First-principles data

Within HSE06-D3(BJ)//r²SCAN+rVV10, HCOOH adsorbed on amorphous Si3N4 with 4.3 NH2 and 4.3 NH per nm² (1.16 nm² cell) (remark: not checked against measurements; one patch of a glass that a learned potential made; the slab has a lower form) is found to have a molecular adsorption energy, E(surface + molecule) − E(surface) − E(molecule) of -1.04 eV.

Within r²SCAN+rVV10, tetrakis(dimethylamido)hafnium adsorbed on a full inhibitor layer of butyltrihydroxysilane (bound by Si(nBu)(OH)3 + H* → SiC4H11O2* + H2O; 2.8 per nm²), less one molecule per cell, on non-crystalline SiO$_2$ with 4.1 surface OH groups per square nanometer (1.45 nm² cell) (remark: not checked against measurements; a better pose may have been missed; one patch of a glass that a learned potential made; the slab has a lower form) is found to have a molecular adsorption energy, E(surface + molecule) − E(surface) − E(molecule) of -1.12 eV.

Within optB88-vdW//r²SCAN+rVV10, Mo(CO)6 adsorbed on a full inhibitor layer of iodoethane (bound by EtI → C2H4* + I* + ½ H2; 2.7 per nm²), less one molecule per cell, on bare W(110) (1.48 nm² cell) (remark: not checked against measurements; the reference layer relaxed to a lower form) is found to have a molecular adsorption energy, E(surface + molecule) − E(surface) − E(molecule) of -0.67 eV.

Tetrakis(ethylmethylamido)hafnium adsorbed on a full inhibitor layer of 3-hexyne (bound by hexyne → C6H9* + ½ H2; 3.2 per nm²), less one molecule per cell, on bare Ru(0001) slab (1.57 nm² cell) was studied in optB88-vdW//r²SCAN+rVV10 (remark: not checked against measurements), where its molecular adsorption energy, E(surface + molecule) − E(surface) − E(molecule) equals -0.93 eV.

Within r²SCAN+rVV10, MoO2Cl2 adsorbed on NH-functionalized TiN(111) with all sites of the next N plane taken by NH (0.93 nm² cell) (remark: not checked against measurements; crowded by its periodic images; the adsorbed molecule is an ion) is found to have a molecular adsorption energy, E(surface + molecule) − E(surface) − E(molecule) of -1.15 eV.

Within optB88-vdW//r²SCAN+rVV10, RuO4 adsorbed on a full inhibitor layer of methanesulfonic acid (bound by MeSO3H → CH3SO3* + ½ H2; 5.4 per nm²) on bare Cu(111) (1.48 nm² cell) (remark: not checked against measurements; the adsorbed precursor has a lower state, perhaps behind a barrier; the adsorbed precursor is ionized, so this holds only at about one per cell; the inhibitors move aside, over an unknown barrier; the reference layer relaxed to a lower form) is found to have a molecular adsorption energy, E(surface + molecule) − E(surface) − E(molecule) of -0.72 eV.

Within ωB97M-V//r²SCAN+rVV10, bis(ethylcyclopentadienyl)ruthenium adsorbed on non-crystalline HfO$_2$ with 6.7 surface OH groups per square nanometer (1.19 nm² cell) (remark: not checked against measurements; crowded by its periodic images; one patch of a glass that a learned potential made) is found to have a molecular adsorption energy, E(surface + molecule) − E(surface) − E(molecule) of -1.52 eV.

Within r²SCAN+rVV10, MoO2Cl2 adsorbed on a full inhibitor layer of 1-octanethiol (bound by OctSH + OH* → C8H17S* + H2O; 4.5 per nm²), less one molecule per cell, on non-crystalline Al$_2$O$_3$ with 7.2 surface OH groups per square nanometer (1.11 nm² cell) (remark: not checked against measurements; includes a rearrangement of the surface; one patch of a glass that a learned potential made; the slab has a lower form) is found to have a molecular adsorption energy, E(surface + molecule) − E(surface) − E(molecule) of -0.97 eV.

Within optB88-vdW//r²SCAN+rVV10, MoOCl4 adsorbed on a full inhibitor layer of aniline (bound by aniline → C6H6N* + ½ H2; 2.6 per nm²) on bare Mo(110) slab (1.54 nm² cell) (remark: not checked against measurements; the adsorbed precursor is ionized, so this holds only at about one per cell) is found to have a molecular adsorption energy, E(surface + molecule) − E(surface) − E(molecule) of -2.47 eV.